DFT results

Fe2InMn (P4/mmm, No. 123) | r2SCAN meta-GGA | computed band gap: 0.00 eV
Fe5Si (P4/mmm, No. 123) | HSE06 hybrid DFT | computed band gap: 0.00 eV
NiTa3 (Pm-3n, No. 223) | vdW-DF-cx | computed band gap: 0.00 eV
Te2V5 (I4/mmm, No. 139) | optB88-vdW | computed band gap: 0.00 eV
Bi2O7Si2 (C2/m, No. 12) | GW (G0W0 from HSE06) | computed band gap: 4.18 eV
VWSi2C4 (P3m1), on the lattice of NbWSi2C4 | PBEsol+DMFT | computed band gap: 0.00 eV
Ag2S3Si (P21/c, No. 14), [010] axis strained by +3%, remaining dimensions unchanged | ωB97X | computed band gap: 7.28 eV
chalcopyrite As2CdSn (I-42d, No. 122), (001) biaxial strain, ε = -1.5% | HSE06 hybrid DFT | computed band gap: 0.36 eV [experiment: unstrained As2CdSn (chalcopyrite, I-42d): band gap = 0.26 eV (0 K)]